SrAgCrSe₃ (strontium silver chromium selenide) in P2₁/m, lead substitutional on silver (Pb_Ag), 1 in every 4 substituted by r²SCAN+rVV10 => net spin moment of the cell 13 μB, largest spin moment on one atom 3.543 μB
AgCu₂PS₄ in Pmn2₁, palladium substitutional on copper (Pd_Cu), with 6.25% palladium by DFT (r2SCAN) => net spin moment of the cell 1 μB, largest spin moment on one atom 0.412 μB
MnFe2Al in I4/mmm, Au substituting for Fe, 1 in 16 by mBEEF (remark: doubtful: the moment doesn't fit the electron count, so bands are partly filled on this k-mesh) => net spin moment of the cell 1.311 μB, largest spin moment on one atom 2.806 μB
ZnTe (zinc telluride) in F4̄3m, scandium substitutional on zinc (Sc_Zn), 1 in every 16 substituted by hybrid DFT (HSE06) (remark: doubtful) => net spin moment of the cell 1 μB
MnPd₇ intermetallic in Fm3̄m, copper substitutional on palladium (Cu_Pd) (next to 12 Pd), 1 in every 28 substituted by hybrid DFT (HSE06) (remark: not the ground state; doubtful) => net spin moment of the cell 27.36 μB
Ga₂S₂Te in I4₁md, antimony substitutional on sulfur (Sb_S), 1 in every 12 substituted by r²SCAN+D3(BJ)-ATM (remark: doubtful) => net spin moment of the cell 0.333 μB, largest spin moment on one atom 0.068 μB
NbVO5 in Pmn21, Mo substituting for Nb, 25% Mo by DFT (PBEsol) => net spin moment of the cell 0.934 μB
As₃Ga₅Se₃ in Pmm2, germanium substitutional on arsenic (Ge_As) (site 1 of 2), 1 in every 12 substituted by hybrid DFT (HSE06) (remark: doubtful) => net spin moment of the cell 0.000 μB, largest spin moment on one atom 0.000 μB
LiYS₂ (lithium yttrium sulfide) in I4₁/amd, neutral yttrium vacancy (V_Y), cell size N_atoms = 32 by r²SCAN+D3(BJ) (remark: doubtful: the moment doesn't fit the electron count, so bands are partly filled on this k-mesh) => net spin moment of the cell 2.63 μB, largest spin moment on one atom 0.508 μB
Tl₂ZrF₆ (thallium zirconium fluoride) in P3̄m1, cadmium substitutional on thallium (Cd_Tl), 1 in every 6 substituted by PBEsol+SOC => net spin moment of the cell 0.998 μB, largest spin moment on one atom 0.367 μB, largest orbital moment on one atom, in size 0.001 μB
SSeTe₂W₂ in P3m1, antimony substitutional on tellurium (Sb_Te) (site 1 of 2), with 25% antimony by ωB97X (remark: doubtful) => net spin moment of the cell 0.040 μB, largest spin moment on one atom 0.050 μB
orthorhombic ZnSiN2 in Pna21, As substituting for Si, 1 in 8 by DFT (PBEsol) (remark: doubtful: the cell isn't fully relaxed) => net spin moment of the cell 0.969 μB, largest spin moment on one atom 0.208 μB
BaNiO3 in P63mc, As substituting for Ni, 1 in 6 by SCAN+rVV10 => net spin moment of the cell 1 μB, largest spin moment on one atom 0.580 μB
BeAg2SiSe4 in I-4, Mn substituting for Ag (site 1 of 2), 10% Mn by DFT (r2SCAN) => net spin moment of the cell 4.074 μB, largest spin moment on one atom 4.011 μB
CoLiO₄P in C2/c, neutral antisite lithium on the phosphorus sublattice (Li_P), cell size N_atoms = 42 by DFT (PBEsol) => net spin moment of the cell 21.97 μB, largest spin moment on one atom 2.732 μB
BaAg₂TiF₈ (barium silver titanium fluoride) in P2/m, neutral fluorine vacancy (V_F) (1-fold site), cell size N_atoms = 36 by DFT (r2SCAN) => net spin moment of the cell 1 μB, largest spin moment on one atom 0.444 μB
Cs₄Ti₃S₁₄ (cesium titanium sulfide) in C2/c, niobium substitutional on titanium (Nb_Ti) (8-fold site), 1 in every 6 substituted by DFT (r2SCAN) => net spin moment of the cell 1 μB, largest spin moment on one atom 0.548 μB
B₆ClK₃O₁₀ in R3m, neutral boron vacancy (V_B) (3-fold site), cell size N_atoms = 60 by r²SCAN+D4 => net spin moment of the cell 1 μB, largest spin moment on one atom 0.633 μB
Ga₃AlN₄ (gallium aluminum nitride) in I4̄2m, neutral gallium vacancy (V_Ga) (site 2 of 2), cell size N_atoms = 32 by PBEsol+D3(BJ) (remark: doubtful: the moment doesn't fit the electron count, so bands are partly filled on this k-mesh) => net spin moment of the cell 0.875 μB, largest spin moment on one atom 0.079 μB
CsRbAuP in P21/m, neutral Rb vacancy, 32-atom cell by hybrid DFT (HSE06) (remark: doubtful) => net spin moment of the cell 1 μB
AsGaInSb in P3m1, zinc substitutional on gallium (Zn_Ga), 1 in every 9 substituted by DFT (PBEsol) (remark: doubtful) => net spin moment of the cell 0.382 μB, largest spin moment on one atom 0.022 μB
wolframite-type GaO₄Ta, aluminum substitutional on tantalum (Al_Ta), 1 in every 4 substituted by DFT (r2SCAN) => net spin moment of the cell 2 μB, largest spin moment on one atom 0.703 μB
AgInSe2 in R-3m, Mn substituting for Ag, 14.3% Mn by MS-B86bl (remark: doubtful: the moment doesn't fit the electron count, so bands are partly filled on this k-mesh) => net spin moment of the cell 4.988 μB, largest spin moment on one atom 4.427 μB
Cu₂ZnSnSe₄ (copper zinc tin selenide) in I4̄2m, vanadium substitutional on copper, 1 in every 8 substituted by DFT (r2SCAN) (remark: doubtful: the moment doesn't fit the electron count, so bands are partly filled on this k-mesh) => net spin moment of the cell 2.893 μB, largest spin moment on one atom 2.345 μB
Ba₂LaNbO₆ (barium lanthanum niobium oxide) in I4/m, neutral oxygen vacancy (V_O) (6-fold site), cell size N_atoms = 40 by MS0 (remark: doubtful: the moment doesn't fit the electron count, so bands are partly filled on this k-mesh) => net spin moment of the cell 1.333 μB, largest spin moment on one atom 0.096 μB
InGaAl₂N₄ (indium gallium aluminum nitride) in Pm, neutral nitrogen vacancy (V_N) (site 1 of 8), cell size N_atoms = 32 by DFT (PBEsol) (remark: doubtful) => net spin moment of the cell 0.500 μB, largest spin moment on one atom 0.030 μB
KScIn2Br6 in R3, neutral In vacancy (site 1 of 2), 30-atom cell by DFT (LDA) (remark: doubtful) => net spin moment of the cell 0.002 μB, largest spin moment on one atom 0.001 μB
rutile GeO₂, boron substitutional on germanium (B_Ge), with 6.25% boron by DFT (PBEsol) (remark: doubtful: the moment doesn't fit the electron count, so bands are partly filled on this k-mesh) => net spin moment of the cell 0.680 μB, largest spin moment on one atom 0.132 μB
AtLaNiO₆ in P312, neutral interstitial astatine (Atᵢ), cell size N_atoms = 27 by DFT (PBEsol) => net spin moment of the cell 1 μB, largest spin moment on one atom 0.254 μB
LiBr in P42/mnm, Te substituting for Br, 1 in 16 by LAK => net spin moment of the cell 1 μB, largest spin moment on one atom 0.448 μB
NaTbS₂ (sodium terbium sulfide) in R3̄m, neutral terbium vacancy (V_Tb), cell size N_atoms = 28 by DFT (PBEsol) => net spin moment of the cell 39 μB, largest spin moment on one atom 6.032 μB
YBiV2O8 in I-4m2, H substituting for O (site 2 of 2), 4.17% H by vdW-DF2 => net spin moment of the cell 1 μB, largest spin moment on one atom 0.812 μB